compound	space group	method	remark	energy relative to the I-4m2 phase [meV per atom]
GeSb2Se4	R3m	DFT (PBEsol)	doubtful: it includes the strain energy of another functional's geometry	-94.19
SiIn	P63mc	DFT (PBE)	doubtful: it includes the strain energy of another functional's geometry	54.84
SiSn	P63mc	PET-OMat-S (machine-learned potential)	-	-232.4
SnSi2	I4/mmm	PET-OMat-S (machine-learned potential)	-	248.6
SnGe	P63/mmc	PET-MAD-S 1.6 (machine-learned potential)	-	44.10
PbGa	R-3m	PET-MAD-S 1.6 (machine-learned potential)	-	7.22
TiVO4	Imm2	WC	doubtful: it includes the strain energy of another functional's geometry	1.84
HfZrO4	I41/a	DFT (LDA)	-	-48.28
zinc-blende SiGe	F-43m	GFN1-xTB (tight binding)	-	-420.5
Li2NiCuO4	Imma	PBE+U	doubtful: it includes the strain energy of another functional's geometry	-100.5
PbSi	F-43m	PET-OMAD-S (machine-learned potential)	-	-50.26
alpha-cristobalite GeO2	-	DFT (r2SCAN)	doubtful: it includes the strain energy of another functional's geometry	-13.58
CdHgSeTe	Pmm2	Stillinger-Weber (force field)	-	-6.56
rock salt AlSb	-	r2SCAN+D3(BJ)	doubtful	-69.94
stishovite (SiO2)	-	BKS (force field)	-	-340.2
SiGa	P63mc	SevenNet-0 (machine-learned potential)	doubtful: it relaxed to a cell whose proportions differ from the given one's by over 8%	-125.7
PbGe	P63mc	DFT (PBE)	doubtful: it includes the strain energy of another functional's geometry	-14.73